[G₀W₀@r²SCAN] AlZn6Cu6 (Fmm2): single-shot GW inelastic MFP of excited electrons at 5 eV = 2.7 nm
[r2SCAN] Mo2O6·H2O (Cm): net magnetization = 0.0 Bohr magnetons per atom
[r2SCAN] HfBe2O4 (C222): calculated energy gap = 2.9 eV
[derived from AMSET without the carriers' screening of phonons (r²SCAN's bands fitted to HSE06's, with spin-orbit coupling), and from the phonons' Boltzmann equation (r²SCAN)] RbGe3As3 (Pnma), temperature: 300: maximum p-type thermoelectric figure of merit at 300 K (calculated κL) = 0.07
[r2SCAN] Tc3Ge (P63/mmc): mass density = 10.70 g/cm^3, formation energy with respect to competing phases = 155 meV/atom, atomization energy per atom = 5.61 eV per atom, density of states at the Fermi level = 1.09 per eV per atom
[r2SCAN] SnIn3Si4O14 (P2): site magnetic moment (max.) = 0.16 Bohr magnetons, magnetisation μ0M = 0.00 T, energy gain of the FM state over the most stable alternative spin configuration = -9 meV per magnetic atom
[r2SCAN] SnPd3Mg6 (C2/c): heat of formation = -0.5 eV per atom
[r²SCAN+rVV10] SnThS(111) surface (P4/nmm): electron work function = 3.2 eV
[r²SCAN+U] CrMgNa2O4 (Pc): heat of formation = -2.2 eV per atom
[AMSET without the carriers' screening of phonons (r²SCAN's bands fitted to HSE06's, with spin-orbit coupling)] SiC (silicon carbide) (R-3m), temperature: 900, bands: hse06, carriers: holes, doping: 19: AMSET-predicted Seebeck coefficient α at nh = 10¹⁹ cm⁻³ and T = 900 K = 398 μV/K, AMSET power factor S²σ at optimal hole doping at 900 K = 29.8 μW/(cm K²), (S²σ)_max for hole doping along the highest-PF axis (AMSET, T = 900 K) = 30.8 μW/(cm K²), thermoelectric power factor (PF) anisotropy ratio, best/worst axis, with hole doping optimized for the best axis (AMSET, T = 900 K) = 1.1, ZT_max (p-type, T = 900 K, κph assumed) = 1.37
[PBE0] LuBO3 (lutetium borate) (P63/m): heat of formation = -3.1 eV per atom
[r2SCAN] W6HfO12 (R-3): elastic shear modulus = 70 GPa, Young's modulus = 176 GPa